Calculated properties

DFT (PBE) gives a Cu_Ag center in hexagonal AgIn [P-6m2, No. 187] (substitution level 1/18) a density of states N(E) averaged over approximately EF ± 0.4 eV of 0.350 states/eV per atom. r2SCAN meta-GGA predicts that a Pb_Hg center in CsCl-type LiHg [Pm-3m, No. 221] (substitution level 1/16) has a substitution energy E_sub of 0.09 eV. DFT (PBE) predicts that Cs3SbAsI9 [P3m1] has an electron band mass of 0.31 m_e. PET-OMat-S+D3(BJ) (machine-learned potential) predicts that a sheet of 4H-SnS2 [P63mc] (1 layer) has a cleaving energy of 0.31 J/m2. DFT (PBEsol) predicts that cubic HfSn(001) [P213, No. 198] (11.2 Å thick layer) has a density of states N(E) averaged over approximately EF ± 0.2 eV of 0.632 states/eV per atom. r2SCAN meta-GGA predicts that cubic V4ON3 [Pm-3m, No. 221] has a heat of formation of -1.29 eV/atom. DFT (PBEsol) gives a (110) surface slab of WSi2 (thickness of about 11 Å, with substitution of the outermost W by Nb) a vacuum work function of 3.76 eV. DFT (PBEsol) predicts that monoclinic TaVO5 [P21/m, No. 11] has a calculated largest energy gap near the Fermi level of 1.539 eV and a calculated electronic gap between occupied and empty levels of 1.539 eV.